DFT results

rev-vdW-DF2 gives the reaction SiOCH(CH3)2* → CH3CH(CH3)O* + Si* on Si-terminated C49-TiSi2(021) (axes a < c < b) (remark: this method missed its lab check) an activation barrier from the adsorbed reactant of 0.88 eV.